DFT results

Q: What does optB88-vdW give for the hexagonal close-packed Ru(10-10) surface (4.6-Å-thick slab)?
A: The specific surface energy is 3.06 J/m^2.

Q: What does PBEsol give for the (11-20) surface of NaBiF4 [R-3m] (8.0 Å film) (remark: doubtful: it includes the strain energy of another functional's geometry)?
A: The specific surface energy is 0.26 J/m^2.

Q: What does PBE give for the (0 1 0) surface of W-Mo compound WMo [Cmmm] (4.5-Å-thick slab)?
A: The specific surface energy is 2.93 J/m^2.

Q: What does PBE give for the (0 1 0) surface of niobium molybdenum arsenide (NbMoAs2) [P2_1/m] (5.2-Å-thick slab)?
A: The specific surface energy is 1.52 J/m^2.